DFT results

Formula, Space group, System, Method, Remark, Result, lab value
(101)-oriented Sc5RhAg4 surface, #123, d_slab = 13.0 Å, r2SCAN meta-GGA, -, work function φ 3.40 eV, -
r-TiAl2, -, "substitutional Au impurity at the Al site (next to 8 Al and 4 Ti), 1/16 substitution", HSEsol, -, density of states within about 0.4 eV of the Fermi energy 0.329 states/eV per atom, -
ordered Cs0.5K1.5AuSb, #6, -, r2SCAN+rVV10, -, calculated maximum gap around the Fermi energy 1.079 eV; calculated occupied-unoccupied gap 1.079 eV, -
ordered Ba0.5Ca1.5CoNaN, #69, -, HSE06 hybrid DFT, -, calculated band gap E_g 0.00 eV, -
IrRh6Pd, P4/mmm, "Cu substituting for Pd, 1 in 4", DFT (PBEsol), -, density of states within about 0.4 eV of the Fermi energy 1.265 states/eV per atom, -
Ru3Co2, P-3m1, "(10-10) surface, 6.8 Å film", HSE06 hybrid DFT, -, density of states within about 0.2 eV of the Fermi energy 0.536 states/eV per atom; spin polarization near the Fermi level -20.38 %; max. atomic spin moment m_s 2.218 μB, -
MnGa4, #166, "substitutional Al impurity at the Ga site, 1/24 substitution", HSE06 hybrid DFT, -, density of states within about 0.4 eV of the Fermi energy 0.233 states/eV per atom; net magnetic moment of the simulation cell (spin only) 0.000 μB; max. atomic spin moment m_s 2.997 μB, -
Mg2GeO4, Fddd, "(001) surface, 10.8 Å film", HISS, doubtful: it includes the strain energy of another functional's geometry, surface energy γ 1.18 J/m^2, -
ZrCuSn, Pnma, "(010) surface, 8.6 Å film", DFT-LDA, -, density of states within about 0.2 eV of the Fermi energy 0.661 states/eV per atom, -
Ruddlesden-Popper Rb3Cd2Cl7, -, -, DFT (PBEsol), -, VRH shear modulus G 10.34 GPa; isotropic Young's modulus in the Voigt–Reuss–Hill (VRH) scheme 27.32 GPa; C11 49.82 GPa; C12 12.23 GPa; C13 15.19 GPa, -
CoPt2, I4/mmm, "(110) surface, 7.6 Å film", HSE03, -, density of states within about 0.2 eV of the Fermi energy 0.411 states/eV per atom; spin polarization near the Fermi level -0.65 %; max. atomic spin moment m_s 2.572 μB, -
(100)-oriented Hf3CoGe2 surface, #62, d_slab = 15.8 Å, r2SCAN+rVV10, -, density of states within about 0.2 eV of the Fermi energy 0.630 states/eV per atom, -
L10 AuCu, -, "substitutional Sc impurity at the Cu site, 1/16 substitution", DFT (PBEsol), doubtful: it relaxed to a cell whose proportions differ from the given one's by over 8%, density of states within about 0.4 eV of the Fermi energy 0.322 states/eV per atom, -
Ca2Ga7Ge, #115, "neutral Ga self-interstitial, 30-site supercell", HSE06 hybrid DFT, -, density of states within about 0.4 eV of the Fermi energy 0.257 states/eV per atom, -
Sc5Bi, Cmmm, "(100) surface, 8.9 Å film", r2SCAN+SOC, doubtful: it includes the strain energy of another functional's geometry, surface energy γ 1.05 J/m^2, -
MgGa2, #139, "substitutional Al impurity at the Mg site, 1/9 substitution", r2SCAN meta-GGA, -, ΔE_sub 0.41 eV, -
(11-20)-oriented Y2PdSe surface, #166, d_slab = 5.9 Å, r2SCAN meta-GGA, -, density of states within about 0.2 eV of the Fermi energy 0.443 states/eV per atom, -
ScTiCu4GaAl, #123, "substitutional Sn impurity at the Al site, 1/4 substitution", r2SCAN meta-GGA, -, length of lattice vector a 4.278 angstrom; unit-cell edge length c 6.158 angstrom; average nearest-neighbor distance at the 8-coordinate dopant site 2.683 angstrom; change in average atomic volume 1.467 %, -
LaIrAl2, #160, -, WC, -, density of states within about 0.4 eV of the Fermi energy 0.704 states/eV per atom, -
TaNbN, #8, -, optB88-vdW, -, density of states within about 0.4 eV of the Fermi energy 0.405 states/eV per atom, -
ordered Cd0.4Zn0.6O, #44, "substitutional Al impurity at the Zn site (site 1 of 2), 1/9 substitution", HSE06 hybrid DFT, -, calculated maximum gap around the Fermi energy 1.397 eV; calculated occupied-unoccupied gap 0.000 eV, "Cd0.4Zn0.6O (alloy, wurtzite, P63mc): optical gap 2.95 eV (direct, electrodeposited polycrystalline film, optical transmission)"
(11-20)-oriented Y3AsS2 surface, #164, d_slab = 5.9 Å, HSE12, doubtful: it includes the strain energy of another functional's geometry, surface energy γ 1.20 J/m^2, -
Rh3Te8, R-3, "I substituting for Te (4-fold site), 1 in 24", DFT (PBEsol), -, ΔE_sub 0.63 eV, -
Hf4AuZnC2, #187, "substitutional O impurity at the C site, 1/8 substitution", MACE-MPA-0 (machine-learned potential), -, ΔE_sub -2.82 eV, -
(001)-oriented V3Zn2N surface, #213, d_slab = 4.9 Å, r2SCAN meta-GGA, -, surface energy γ 2.79 J/m^2, -
bismuth tellurochloride, #186, "two-dimensional crystal, 1 monolayer", DFT (PBEsol), -, directionally averaged hole effective mass (harmonic mean) 1.276 m₀, -
ZrPtZn2, #216, "substitutional Al impurity at the Zn site (next to 4 Pt and 4 Zn), 1/16 substitution", HSE06 hybrid DFT, -, density of states within about 0.4 eV of the Fermi energy 0.219 states/eV per atom, -
silica, -, "(10-11) slab, thickness of about 14 Å, with substitution of the outermost O by S", r2SCAN meta-GGA, -, IP 6.70 eV, -
Mo5WIr4Ni2, Cm, -, r2SCAN meta-GGA, -, mean Mo–neighbor distance (12 nearest neighbors) 2.727 angstrom; mean W–neighbor distance (12 nearest neighbors) 2.712 angstrom, -
La4InGe, #11, "substitutional Ba impurity at the La site (next to 2 Ge and 1 In), 1/16 substitution", DFT (PBEsol), -, density of states within about 0.4 eV of the Fermi energy 1.127 states/eV per atom, -
WAl5, #182, -, vdW-DF3-opt2, -, density of states within about 0.4 eV of the Fermi energy 0.195 states/eV per atom, -
BaIrGe, #198, -, DFT (PBEsol), -, calculated band gap E_g 0.00 eV, -